Computed values

Crystal & Case & Method & Remark & Ir 4f7/2 binding energy (referenced to the Fermi level, calibrated to one measured line) [eV] & Ir 4f7/2 core-level shift with respect to the substrate line [eV] & Initial-state contribution to the substrate-referenced iridium 4f7/2 binding-energy shift [eV] & ΔBE_final(Ir 4f7/2) vs. substrate peak [eV] \\
\hline
bare Ir(111) & surface Ir atom (bonded to 9 Ir, and to I of the adsorbate; level with the adsorbate-free surface's top heavy atom; one of 3 alike) beside reacted HI (split into I (on Ir) and H (on Ir)), coverage 0.98 per nm² & r²SCAN ΔSCF on r²SCAN+rVV10 geometries & its lab check passed, but had no case like this; other products may be lower & 60.44 & -0.37 & -0.39 & 0.02 \\